DFT-HSE06 predicts that the (Se_Si–Te_Si) defect complex in diamond cubic Si (space group Fd-3m, no. 227) (charge +1, spin 1/2, about C3v symmetry, nucleus: Si with 4 Si at 2.35 to 2.36 Å, 3.68 Å from the atom with the most spin, mean of 6 alike) (remark: probably depends on the cell's size; sensitive to the k-mesh; the isotropic part lacks core polarization) has a principal ²⁹Si hyperfine value (smallest in size) of -13.5 MHz, a principal ²⁹Si hyperfine value (middle in size) of -14.4 MHz and a principal ²⁹Si hyperfine value (largest in size) of -15.9 MHz.